DFT results

* perovskite SrTiO3 with 1 Zr for Ti in 4 formula units, (001) film clamped to the lattice of SrRuO3, space group P1, pseudocubic axes a ≤ b, single domain at 0 K and fixed strain: DFT-PBEsol (remark: the same calculation in r2SCAN+rVV10 missed its lab check; functionals give different space groups; for one orientation of the dopants; the cell is polar, so this may be a frozen ferroelectric's response; r2SCAN+rVV10 missed a lab check of how strain shifts anatase's soft mode; omits the quantum motion that keeps real SrTiO3 non-polar) induced out-of-plane polarisation at a field of 1 MV/cm, in the softer sense 4.06 μC/cm², out-of-plane energy storage density at 1 MV/cm (softer polarity) 2.07 J/cm³
* 4H-silicon carbide, Al-H pair ($\mathrm{Al_{Si}}$–$\mathrm{H_{i}}$), in its lowest form at each charge: hybrid DFT (HSE06) (remark: the pair may not be bound; not checked against measurements) change in defect formation energy at -1.5% volumetric strain under hydrostatic deformation, charge state -2, Fermi level at the VBM 146 meV, change in defect formation energy at +1.5% volumetric strain under hydrostatic deformation, charge state -2, Fermi level at the VBM -145 meV, change in defect formation energy at -2% biaxial strain in the (001) plane for charge state -2, with the Fermi level at the VBM 135 meV, change in defect formation energy at +2% biaxial strain in the (001) plane for charge state -2, with the Fermi level at the VBM -510 meV, E$_{form}$(ε = -1%) − E$_{form}$(ε = 0), uniaxial σ ∥ [100], q = -2, E$_F$ = E$_V$, lowest-energy orientation -81 meV, E$_{form}$(ε = +1%) − E$_{form}$(ε = 0), uniaxial σ ∥ [100], q = -2, E$_F$ = E$_V$, lowest-energy orientation -143 meV
* gaseous GaCl2(NCMe), name: (acetonitrile)dichlorogallium: ωB97M-V//ωB97X-D3(BJ) (remark: not checked against measurements) adiabatic ionization energy (AIE) 6.30 eV
* gas-phase reaction SiCl2(PMe3) → SiCl2 + PMe3: PBE0-D3(BJ) (remark: not checked against measurements) reaction enthalpy for bond cleavage at 298 K 125.2 kJ mol⁻¹, reaction entropy ΔS$_r$ (298 K, 1 bar) 157 J/(mol K)